Computed values

MoOBr4 on the (321) surface of molybdenum / optB88-vdW//rev-vdW-DF2 (remark: the same calculation in rev-vdW-DF2 missed its lab check on binding energies; some starts fell apart, so it may be short-lived) / G_ads (harmonic), 10 Pa, 200 °C -5.13 eV / G_ads (harmonic), 10 Pa, 300 °C -4.86 eV / G_ads (harmonic), 10 Pa, 400 °C -4.59 eV
SiBr3Cl adsorbed on tetragonal MoSi2(110) with mixed Mo/Si termination / r2SCAN+rVV10//rev-vdW-DF2 (remark: the same calculation in rev-vdW-DF2 missed its lab check on binding energies) / G_ads (harmonic), 10 Pa, 200 °C -1.01 eV / G_ads (harmonic), 10 Pa, 300 °C -0.75 eV / G_ads (harmonic), 10 Pa, 400 °C -0.50 eV
RuOF2 on the (0001) surface of ruthenium / RPBE//rev-vdW-DF2 (remark: the same calculation in rev-vdW-DF2 missed its lab check on binding energies; some starts fell apart, so it may be short-lived) / G_ads (harmonic), 10 Pa, 200 °C -1.53 eV / G_ads (harmonic), 10 Pa, 300 °C -1.25 eV / G_ads (harmonic), 10 Pa, 400 °C -0.97 eV